Computed values

zincite (ZnO), complex of a nitrogen dopant on an oxygen site and interstitial lithium (N_O–Li_i), charge +1, spin 1/2, about Cs symmetry, nucleus: Zn with 3 O at 1.93 to 1.94 Å and 1 N at 2.18 Å, 2.18 Å from the atom with the most spin / r²SCAN on HSE06 geometries / ⁶⁷Zn quadrupolar coupling constant CQ: 33.5 MHz / net unpaired spin inside the atomic Voronoi polyhedron: 0.061 electrons
CHCCHCC on Al-terminated NiAl(100) / rev-vdW-DF2 / net Bader charge of the adsorbate: -3.24 e / work function shift on adsorption at 1 adsorbate per 1.0 nm²: -0.08 eV / largest harmonic frequency of the adsorbed species: 3021 cm-1
Ti5Si3 (space group P63/mcm), interstitial F, most stable site, F next to 6 Ti, F taken from F2 gas / r²SCAN+rVV10 on rescaled r²SCAN geometries (remark: not checked against measurements) / solution energy E_sol excluding zero-point energy: -4.37 eV / impurity solution energy after r2SCAN zero-point correction: -4.36 eV
OH-terminated α-cristobalite SiO2(101) with 4.9 single Si-OH groups per nm², band of the bend of OH bonded to Hf and Si (mixed with the Si-O stretch of O bonded to Hf and Si; one mode per cell) at the reacting site before the step O-HfCl(OH)2* + H2O → O-Hf(OH)3* + HCl (earlier: HfCl4 binds at O-H and loses Cl as HCl, then H2O replaces the grafted group's Cl with OH, releasing HCl (twice)), 1.6 nm² supercell / r²SCAN+rVV10 / portion of the band attributable to the stated motion: 63 %